First-principles data

DFT-PBEsol gives In3Ga2As2P3 (R3m) an elastic stiffness constant C44 of 30.08 GPa, a Poisson's ratio (Voigt–Reuss–Hill average) of 0.281, a calculated Vickers hardness (empirical relation) of 5.082 GPa, an aggregate compressional wave velocity VP of 4.719 km/s, a speed of sound (shear waves, polycrystal) of 2.604 km/s and a θD from the mean sound velocity of 298.2 K.